Calculated properties

Formula & Space group & Case & Functional & Remark & net spin within the atom's Voronoi cell [electrons] \\
\hline
Hf1 O4 Zr1 & Pc, No. 7 & La–F defect pair (La_Hf–F_O), polar orthorhombic phase, Hf and Zr in alternate (001) planes, charge +1, spin 1/2, on the O site with 1 Hf and 2 Zr at a mean 2.11 Å, about C1 symmetry, nucleus: Hf with 7 O at 2.02 to 2.27 Å, 2.1 Å from the atom with the most spin & r²SCAN on HSE06 geometries & a lower, rearranged state exists & -0.011 \\
3C-SiC & F-43m, No. 216 & Zn on the Si site (Zn_Si), 3C polytype, charge +1, spin 3/2, about Td symmetry, nucleus: C with 4 Si at 1.89 Å, 2.95 Å from the atom with the most spin, mean of 12 alike & r²SCAN on HSE06 geometries & - & 0.053 \\